Computed values

| compound | space group | system | functional | remark | result |
|---|---|---|---|---|---|
| TaSnSe4 | C2/m, No. 12 | - | r2SCAN+D3(BJ) | - | lattice parameter a 13.82 Å; b-axis lattice constant 3.666 Å; c lattice constant 6.740 Å; mass density 6.828 g/cc; average nearest-neighbor distance 2.613 Å; cell angle beta (conventional cell) 118.7 deg |
| CuSnBiSe3 | P21/m, No. 11 | neutral vacant Bi site (Va_Bi), 24 atoms/cell | HSE06 hybrid DFT | - | theoretical largest energy gap near the Fermi level 0.647 eV; theoretical occupied-unoccupied gap 0.000 eV |
| FeCo3Pt4 | I4/mmm, No. 139 | - | GGA-PBEsol | - | near-Fermi-level density of states (DOS, window half-width ≈ 0.4 eV) 1.052 states/eV per atom; spin polarization P close to the Fermi level -50.41 %; max. atomic spin moment m_s 3.026 μ_B |
| PbCd5S6 | Pm, No. 6 | neutral interstitial S (S_i), 24-atom simulation cell, with respect to the elemental phases | r2SCAN meta-GGA | - | formation energy E_f 2.06 eV |
| SrAgO2 | C2/m, No. 12 | substitutional Pt impurity at the Ag site (Pt_Ag) (10-fold site), 1 out of 6 | BLYP | doubtful: it includes the strain energy of another functional's geometry | energy of substitution -0.75 eV |
| ordered In0.2Ga0.8P | R3m, No. 160 | - | DFT-LDA | - | CBM effective mass 0.10 m₀ |
| Ba2Ga3Si | P-6m2 | - | r2SCAN+SOC | - | near-Fermi-level density of states (DOS, window half-width ≈ 0.2 eV) 0.525 states/eV per atom |
| PdAg | P-6m2, No. 187 | - | r2SCAN-L | - | formation energy -0.07 eV per atom |
| Ti4Rh3 | R-3 | neutral Rh-on-Ti antisite (next to 7 Rh and 1 Ti), 28-atom cell | optB88-vdW | - | near-Fermi-level density of states (DOS, window half-width ≈ 0.4 eV) 1.001 states/eV per atom |
| RbCl2F | Cm, No. 8 | substitutional S impurity at the F site (S_F), 1 out of 9 | vdW-DF-C09 | doubtful: it includes the strain energy of another functional's geometry | energy of substitution 3.43 eV |
| (100) Be2HgZn3S6 surface | C2, No. 5 | 11.1 Å thick film | DFT-LDA | doubtful: it includes the strain energy of another functional's geometry | surface energy per unit area 0.80 J/m^2 |
| InSb3S6 | P21/m, No. 11 | - | rVV10 | - | reciprocal of the direction-averaged inverse hole effective mass 1.009 m₀; Voigt–Reuss–Hill shear modulus 8.49 GPa; VRH Young's modulus 22.78 GPa; isotropic Poisson ratio (VRH) 0.341 |